Calculated properties

crystal & case & method & remark & ΔE relative to the polar Pca2_1 phase [meV per formula unit] \\
\hline
HfO$_2$ with the monoclinic P21/c structure and dual cation substitution by Y (12.5%) and W (6.25%) & 0 GPa, Hf$_{26}$Y$_4$W$_2$O$_{64}$ quasirandom supercell, single configuration & r²SCAN & not checked against measurements & -49.6 \\
(Si, Sn)-codoped t-ZrO$_2$ (P42/nmc) with dopants on 3.12% and 3.12% of cation sites, respectively & 0 GPa, Zr$_{30}$SiSnO$_{64}$ quasirandom supercell, single configuration & r²SCAN+rVV10 & this method missed its lab check & -19.1 \\
orthorhombic Hf$_{0.5}$Zr$_{0.5}$O$_2$ (Pbcn, nonpolar) doped with 3.12 cation% Y and 1.56 anion% H & 0 GPa, Zr$_{16}$Hf$_{15}$YO$_{63}$H quasirandom supercell, single configuration & r²SCAN+rVV10 & not checked against measurements & 95.9 \\
Tb-doped m-HfO$_2$ (P21/c), 6.25 cat% Tb, with 1.56% compensating O vacancies & 0 GPa, Hf$_{30}$Tb$_2$O$_{63}$ quasirandom supercell, single configuration & r²SCAN+rVV10 & not checked against measurements & -31.5 \\
Hf$_{0.5}$Zr$_{0.5}$O$_2$ with the monoclinic P21/c structure and dual cation substitution by Al (9.38%) and V (9.38%) & 0 GPa, Hf$_{13}$Zr$_{13}$Al$_3$V$_3$O$_{64}$ quasirandom supercell, single configuration & LDA & not checked against measurements & -44.3 \\
ZrO$_2$ with the monoclinic P21/c structure and dual cation substitution by Sr (3.12%) and Nb (6.25%) & 0 GPa, Zr$_{29}$Nb$_2$SrO$_{64}$ quasirandom supercell, single configuration & r²SCAN & not checked against measurements & -43.3 \\
Ho-doped m-HfO$_2$ (P21/c), 18.8 cat% Ho, with 4.69% compensating O vacancies & 0 GPa, Hf$_{26}$Ho$_6$O$_{61}$ quasirandom supercell, single configuration & HSE06 on r²SCAN+rVV10 geometries & not checked against measurements; the polar phase is strongly distorted & -26.5 \\
antipolar orthorhombic (Pbca) HfO2 with La on 6.25% of the cation sites, compensating vacancies on 1.56% of the O sites and uncompensated vacancies on 3.12% of the O sites & stress-free, one quasi-random Hf30La2O61 cell & r²SCAN & not checked against measurements & -12.8 \\
Pbca HfO$_2$ with 12.5% Y on the cation sublattice, charge-compensating vacancies on 3.12% of O sites and plane-by-plane dopant filling of adjacent cation planes perpendicular to the polar phase's c axis & fully relaxed Hf$_{28}$Y$_4$O$_{62}$ supercell & HSE06 on r²SCAN+rVV10 geometries & not checked against measurements; a more distorted form of the stress-free polar phase is lower & -16.9 \\
antipolar orthorhombic Hf$_{0.5}$Zr$_{0.5}$O$_2$ (Pbca) with 6.25 cat.% La, 6.25 cat.% Gd and charge-compensating oxygen vacancies (3.12% of O sites) & 0 GPa, Hf$_{14}$Zr$_{14}$La$_2$Gd$_2$O$_{62}$ quasirandom supercell, single configuration & PBEsol & not checked against measurements & 0.7 \\
P42/nmc HfO$_2$ containing 12.5 cation% Gd, 6.25 cation% Si and compensating vacancies on 3.12% of O sites & 0 GPa, Hf$_{26}$Gd$_4$Si$_2$O$_{62}$ quasirandom supercell, single configuration & HSE06 on r²SCAN+rVV10 geometries & the same calculation in r2SCAN+rVV10 missed its lab check; the polar phase is strongly distorted; the tetragonal cell is distorted, and is tetragonal only on average & -58.3 \\
(Al, V)-codoped t-HfO$_2$ (P42/nmc) with dopants on 6.25% and 6.25% of cation sites, respectively & 0 GPa, Hf$_{28}$Al$_2$V$_2$O$_{64}$ quasirandom supercell, single configuration & r²SCAN+rVV10 & this method missed its lab check; the tetragonal cell is distorted, and is tetragonal only on average & -15.4 \\